According to r2SCAN+rVV10 with HSE06 band edges, Pm-3m KMgF3(100) on Pnma SrHfO3(010) has a VBO (film relative to the substrate) of -3.54 eV and a CBO (film relative to the substrate) of 0.517 eV.

At the r2SCAN+rVV10 level, the trigonal discandium carbide (10-10)/hexagonal aluminum nitride (11-20) interface, coincidence cell 2 (remark: this method failed a lab check: work of separation) shows an ideal work of separation (W_sep) of 2.23 J m⁻².

According to r2SCAN+rVV10, P63/mmc Ru(0001) on Pnma NiSi(011), fit 3 has an ideal work of separation (W_sep) of 4.25 J m⁻², a minimum atom–atom distance between film and substrate of 2.26 Å and a Φ(film) − Φ(substrate) of 0.276 eV.

According to r2SCAN+rVV10, the hexagonal Pt2Ge(10-10)/fcc copper(110) interface has an ideal work of separation (W_sep) of 3.18 J m⁻², a minimum atom–atom distance between film and substrate of 2.28 Å and a Φ(film) − Φ(substrate) of 0.542 eV.

At the r2SCAN+rVV10 with HSE06 band edges level, orthorhombic lanthanum yttrium oxide (110)/monoclinic manganese phosphorus trisulfide (001) shows a VBO (film relative to the substrate) of 1.04 eV and a CBO (film relative to the substrate) of 4.41 eV.

According to r2SCAN with HSE06 band edges, indium arsenide (110) covered by rhodium germanide (remark: this method failed a lab check: a barrier's change between two contacts on one III–V crystal; this method failed a lab check: a barrier's change between two nitrides or other such compounds on Si or Ge) has a Schottky barrier to the conduction band of -0.379 eV and a Schottky barrier to the valence band of 0.629 eV.

According to r²SCAN, Zr9O10 [C2, monoclinic] has a formation energy of -3.00 eV/atom.

At the r2SCAN+rVV10 level, palladium(111) on top of ZrO2-terminated barium zirconate (001) shows an equilibrium interfacial distance d_0 of 2.30 Å.